First-principles data

a-Ga₂O₃, Ga atom (neighbours O at 1.89, 1.90, 1.91, 1.95 and 1.99 Å; nearest metal Ga at 2.85 Å; 4.05 Å from the defect) at an O vacancy (charge +1; the missing O was bonded to 3 Ga; nearest metals Ga at 1.7 Å, Ga at 1.7 Å, Ga at 2.5 Å, Ga at 3.1 Å and Ga at 3.1 Å) | LAK on r2SCAN geometries (remark: not checked against measurements; a learned potential made the glass; the isotropic part lacks core polarization; this form is never the stable one in HSE06) | isotropic component of the ⁶⁹Ga hyperfine coupling tensor 48.5 MHz | smallest-magnitude ⁶⁹Ga A-tensor principal value 46.3 MHz | intermediate-magnitude ⁶⁹Ga A-tensor principal component 46.6 MHz | ⁶⁹Ga hyperfine tensor eigenvalue of greatest magnitude 52.5 MHz
non-crystalline Ga-Zn oxide of metal composition Ga:Zn = 5:1, Ga atom (neighbours O at 1.82, 1.82, 1.86 and 1.93 Å; nearest metal Ga at 2.82 Å; 3.41 Å from the defect) at an O vacancy (charge +1; the missing O was bonded to 2 Ga and 2 Zn; nearest metals Ga at 2.0 Å, Ga at 2.1 Å, Zn at 2.5 Å, Zn at 2.7 Å and Ga at 3.1 Å) | LAK on r2SCAN geometries (remark: not checked against measurements; a learned potential made the glass; the isotropic part lacks core polarization; this form is never the stable one in HSE06) | isotropic component of the ⁶⁹Ga hyperfine coupling tensor 86.0 MHz | smallest-magnitude ⁶⁹Ga A-tensor principal value 83.0 MHz | intermediate-magnitude ⁶⁹Ga A-tensor principal component 83.0 MHz | ⁶⁹Ga hyperfine tensor eigenvalue of greatest magnitude 92.0 MHz
amorphous mixed oxide of indium, gallium and zinc in the atomic proportions 2:1:3, metal with the most spin at an O vacancy (charge +1) | r2SCAN meta-GGA (remark: not checked against measurements; a learned potential made the glass; this method's Ga and In couplings were 30 to 70% too small in two measured radicals; the isotropic part lacks core polarization; such forms are almost never the stable ones; some sites may ionize in a larger cell) | isotropic ⁶⁹Ga hyperfine coupling (mean over 6 sites where that is Ga) 1283 MHz | isotropic ⁶⁹Ga hyperfine coupling (lowest of 6 sites where that is Ga) 833 MHz | isotropic ⁶⁹Ga hyperfine coupling (highest of 6 sites where that is Ga) 1983 MHz | scatter (1σ) of the isotropic ⁶⁹Ga hyperfine coupling (over 6 sites where that is Ga) 451 MHz
non-crystalline Ga-Zn oxide of metal composition Ga:Zn = 2:1, Ga atom (neighbours O at 1.81, 1.82 and 1.84 Å; nearest metal Ga at 2.75 Å; 2.63 Å from the defect) at an O vacancy (charge +1; the missing O was bonded to 3 Ga; nearest metals Ga at 1.5 Å, Ga at 2.2 Å, Ga at 2.6 Å, Zn at 3.3 Å and Ga at 3.3 Å) | HSE06 on r2SCAN geometries (remark: not checked against measurements; a learned potential made the glass; this method's Ga and In couplings were 30 to 70% too small in two measured radicals; the isotropic part lacks core polarization; this form is never the stable one in HSE06) | isotropic component of the ⁶⁹Ga hyperfine coupling tensor 858 MHz | smallest-magnitude ⁶⁹Ga A-tensor principal value 797 MHz | intermediate-magnitude ⁶⁹Ga A-tensor principal component 800 MHz | ⁶⁹Ga hyperfine tensor eigenvalue of greatest magnitude 977 MHz
amorphous Ga-Zn oxide (Ga:Zn = 1:1), Ga atom (neighbours O at 1.82, 1.83, 1.83 and 1.88 Å; nearest metal Ga at 3.03 Å; 2.47 Å from the defect) at interstitial H (charge 0; as H on metal; nearest metals Zn at 1.8 Å, Zn at 1.9 Å, Ga at 2.5 Å, Ga at 3.2 Å and Zn at 3.5 Å) | HSE06 on r2SCAN geometries (remark: a learned potential made the glass; the structure isn't a minimum in HSE06; this method's Ga and In couplings were 30 to 70% too small in two measured radicals; the isotropic part lacks core polarization; this form is never the stable one in HSE06) | isotropic component of the ⁶⁹Ga hyperfine coupling tensor -31.4 MHz | smallest-magnitude ⁶⁹Ga A-tensor principal value -30.7 MHz | intermediate-magnitude ⁶⁹Ga A-tensor principal component -31.6 MHz | ⁶⁹Ga hyperfine tensor eigenvalue of greatest magnitude -31.9 MHz
amorphous InGaZnO4 (cooled at 3 K/ps), Ga atom (neighbours O at 1.81, 1.86, 1.88 and 1.90 Å; H at 2.10 Å; nearest metal Zn at 2.97 Å; 2.1 Å from the defect) at interstitial H (charge 0; as H on metal; nearest metals Zn at 1.7 Å, Ga at 2.1 Å, Zn at 2.8 Å, Ga at 3.2 Å and In at 3.4 Å) | r2SCAN meta-GGA (remark: a learned potential made the glass; this method's Ga and In couplings were 30 to 70% too small in two measured radicals; the isotropic part lacks core polarization; this form is never the stable one in HSE06) | isotropic component of the ⁶⁹Ga hyperfine coupling tensor -99.0 MHz | smallest-magnitude ⁶⁹Ga A-tensor principal value -95.0 MHz | intermediate-magnitude ⁶⁹Ga A-tensor principal component -99.0 MHz | ⁶⁹Ga hyperfine tensor eigenvalue of greatest magnitude -101 MHz
amorphous mixed oxide of indium, gallium and zinc in the atomic proportions 1:2:1, Ga atom (neighbours O at 1.81, 1.84, 1.86 and 1.89 Å; nearest metal Ga at 3.01 Å; 3.99 Å from the defect) at an O vacancy (charge +1; the missing O was bonded to 3 Ga; nearest metals Ga at 1.7 Å, Ga at 1.9 Å, Ga at 2.6 Å, Ga at 3.4 Å and Zn at 3.4 Å) | HSE06 on r2SCAN geometries (remark: not checked against measurements; a learned potential made the glass; this method's Ga and In couplings were 30 to 70% too small in two measured radicals; the isotropic part lacks core polarization; this form is never the stable one in HSE06) | isotropic component of the ⁶⁹Ga hyperfine coupling tensor -14.5 MHz | smallest-magnitude ⁶⁹Ga A-tensor principal value -13.8 MHz | intermediate-magnitude ⁶⁹Ga A-tensor principal component -14.5 MHz | ⁶⁹Ga hyperfine tensor eigenvalue of greatest magnitude -15.0 MHz
amorphous mixed oxide of indium, gallium and zinc in the atomic proportions 1:3:2, Ga atom (neighbours O at 1.77, 1.79 and 1.82 Å; nearest metal Ga at 3.04 Å; 2.17 Å from the defect) at an O vacancy (charge +1; the missing O was bonded to 2 Ga and 1 Zn; nearest metals Ga at 1.9 Å, Zn at 2.0 Å, Ga at 2.2 Å, Ga at 3.7 Å and Zn at 3.9 Å) | HSE06 on r2SCAN geometries (remark: not checked against measurements; a learned potential made the glass; this method's Ga and In couplings were 30 to 70% too small in two measured radicals; the isotropic part lacks core polarization; this form is never the stable one in HSE06) | isotropic component of the ⁶⁹Ga hyperfine coupling tensor 93.0 MHz | smallest-magnitude ⁶⁹Ga A-tensor principal value 78.0 MHz | intermediate-magnitude ⁶⁹Ga A-tensor principal component 81.0 MHz | ⁶⁹Ga hyperfine tensor eigenvalue of greatest magnitude 119 MHz